* H<sub>4</sub>MgCdO<sub>4</sub> in C2/m: LDA conduction-band effective mass 0.36 mₑ
* In3GaSe4 in P3m1, neutral Ga-on-In antisite (site 3 of 3), 32-atom cell: PBE+D3(BJ) average outward displacement of the defect's nearest neighbors -0.143 Å, maximum displacement of a host atom from its unrelaxed position 0.181 Å
* NbGaO<sub>4</sub> in C2/m: LDA calculated minimum direct energy gap 3.706 eV
* rock-salt BaSe in Fm-3m, neutral vacancy on the Se sublattice, 32-atom cell: PBEsol average outward displacement of the defect's nearest neighbors 0.067 Å, maximum displacement of a host atom from its unrelaxed position 0.067 Å
* rock-salt SrS in Fm-3m, (001) surface, 11.8 Å film: PET-OMAD-S (machine-learned potential) surface energy per unit area 0.42 J/m²
* Ba2SeS3 in P1: PBE cell volume per atom 31.0 A^3/atom
* SnGe<sub>2</sub>SeTe<sub>2</sub>(11-20) slab in P3m1, 4.2 Å film: HSE06@PBE calculated bandgap energy 0.93 eV
* InAlZnSe<sub>4</sub> in I-4: LDA K<sub>0</sub> 44 GPa
* Al<sub>3</sub>PAsSb in P3m1, Se atom occupying a P lattice site, 1 in 4: r2SCAN calculated energy separation between the highest filled and lowest empty states 0.000 eV
* IrTiSi<sub>2</sub> in P2<sub>1</sub>/m: PBEsol D(E) averaged from about 0.2 eV below to about 0.2 eV above E<sub>F</sub> 0.538 states/eV per atom
* Al<sub>2</sub>SeS in R3m, 2D sheet, 2 layers: HSE06@PBE calculated minimum direct energy gap 3.298 eV
* orthorhombic Cu<sub>2</sub>GeSe<sub>3</sub>(010) slab, 11.9 Å film: LDA (remark: doubtful) D(E) averaged from about 0.2 eV below to about 0.2 eV above E<sub>F</sub> 0.159 states/eV per atom
* PtSn<sub>3</sub>Se<sub>7</sub>S in Cm: PET-OMat-S (machine-learned potential) isotropic aggregate V<sub>S</sub> 1.833 km s⁻¹, θ<sub>D</sub> from elastic constants 202.4 K
* Nb<sub>2</sub>TaC<sub>3</sub>(010) slab in Immm, 6.7 Å film: PBEsol D(E) averaged from about 0.2 eV below to about 0.2 eV above E<sub>F</sub> 0.408 states/eV per atom
* BiSbSeTe<sub>2</sub> in R3m, 2D sheet, 2 layers: PBE+D3 (remark: doubtful) valence band maximum below the vacuum level 4.64 eV
* In<sub>3</sub>PSbAs in Pmm2: AM05 (remark: doubtful: it includes the strain energy of another functional's geometry) ΔH<sub>f</sub> -0.15 eV atom⁻¹
* NiAs-type NiTe(11-20) slab in P6<sub>3</sub>/mmc, 7.9 Å film: PBEsol surface energy per unit area 0.65 J/m²
* MoWTe<sub>4</sub> in Cm, 2D sheet, 4 layers: HSE06 (remark: doubtful) valence band maximum below the vacuum level 5.11 eV
* Co<sub>2</sub>Mo in I4<sub>1</sub>/amd, under -1.2% of biaxial strain in the (001) plane: PBE D(E) averaged from about 0.4 eV below to about 0.4 eV above E<sub>F</sub> 1.513 states/eV per atom, spin polarization P close to the Fermi level -18.34 %, maximum local spin moment 0.669 μ_B
* CrAgSe<sub>2</sub>(11-20) slab in R3m, 5.6 Å film: PET-OMat-S (machine-learned potential) surface energy per unit area 0.43 J/m²
* monoclinic AgO(001) slab, 10.7 Å film: revTPSS electron affinity (EA) 5.65 eV
* Cu<sub>4</sub>OS in P-43m: PBEsol conduction-band effective mass 0.17 mₑ
* CuSnPF in P4/mmm, neutral vacancy on the P sublattice, 32-atom cell: PBE D(E) averaged from about 0.4 eV below to about 0.4 eV above E<sub>F</sub> 0.176 states/eV per atom
* Cu<sub>6</sub>Ni, slab model of the (001) surface, about 8 Å thick ({311} on the underlying cubic axes), with Ru for the outermost Cu: WC magnetic moment per atom 0.19 μB/atom